Q: What does HSE give for a Re_i center in silicon (charge -1, spin 1, about Td symmetry, nucleus: Si with 4 Si at 2.36 Å, 6.08 Å from the atom with the most spin, mean of 24 alike) (remark: sensitive to the k-mesh; the isotropic part lacks core polarization)?
A: The isotropic hyperfine interaction with the ²⁹Si nucleus is -4.26 MHz and the ²⁹Si anisotropic HFCC A_aniso (A∥ = A_iso + 2A_aniso) is -0.28 MHz.